* Ge(100)-2×1 with the dangling bond of every dimer atom saturated by one H, etch step (*Ge)2GeF2 + HF(g) + NH3(g) → (*Ge)GeF3 + *GeH + NH3(g) (HF breaking the Ge-Ge back bond, with NH3 as the proton's relay; once the site has reacted with 1 HF), 1.28 nm² supercell: transition-state theory on rev-vdW-DF2//r²SCAN+rVV10 (remark: r2SCAN+rVV10 missed its lab check on barriers) log₁₀[k(25 °C)/s⁻¹] for reaction from the adsorbed complex -10.9, log₁₀[k(250 °C)/s⁻¹] for reaction from the adsorbed complex -1.0, log₁₀[k(600 °C)/s⁻¹] for reaction from the adsorbed complex 4.3
* α-quartz SiO$_2$(10-10), vicinal silanol coverage 7.6 nm⁻², reaction O-H* + SiH3(NiPr2) → O-SiH3* + HNiPr2 (first ligand exchange), surface cell area 1.31 nm²: transition-state theory on ωB97M-V//r²SCAN+rVV10 with a CCSD(T) cluster correction (remark: r2SCAN+rVV10 missed its lab check on barriers; this method's largest rise lies between other states) decadic logarithm of the kinetic constant in 1/s for an intermediate crossing the barrier at 100 °C 11.5, decadic logarithm of the kinetic constant in 1/s for an intermediate crossing the barrier at 200 °C 11.8, decadic logarithm of the kinetic constant in 1/s for an intermediate crossing the barrier at 300 °C 12.0, decadic logarithm of the kinetic constant in 1/s for an intermediate crossing the barrier at 400 °C 12.1
* Si(110) capped by a monolayer of F, one on each topmost Si, etch step (*Si)SiF3 + Br(g) → *Si• + SiBrF3(g) (Br• breaking the last Si-Si back bond; once the site has reacted with 2 F2), surface unit cell of 1.25 nm²: transition-state theory on HSE06-D3(BJ)//r²SCAN+rVV10 with a CCSD(T) cluster correction (remark: this method missed its lab check on barriers; a lower path may exist; semilocal DFT tends to lower or remove radicals' barriers) log10 of the rate coefficient in s⁻¹ for crossing the activation barrier from the adsorbed state, 25 °C -1.2, log10 of the rate coefficient in s⁻¹ for crossing the activation barrier from the adsorbed state, 250 °C 4.6
* OH-terminated α-Al$_2$O$_3$(0001) with a bridging-OH coverage of 15.3 per nm², reaction CoCp(CO)2 → Co(C5H5)(CO)* + CO (neutral ligand's displacement), surface cell area 1.37 nm²: transition-state theory on HSE06-D3(BJ)//r²SCAN+rVV10 (remark: not checked against measurements; a spin crossing wasn't calculated; a structure isn't fully relaxed; its electronic state is in doubt) lg(k/s⁻¹), adsorbed state → TS, at 300 °C 1.4, lg(k/s⁻¹), adsorbed state → TS, at 400 °C 3.3